Computed values

DFT (PBEsol) run on Mo substituting for Al at the Σ5 (210)[001] symmetric tilt grain boundary in RuAl with the CsCl structure, solute concentration at the boundary of 1 atom/1.19 nm² (remark: not checked against measurements) finished: lowest segregation energy, referenced to a substitutional site in bulk RuAl (negative values favour segregation) = -0.10 eV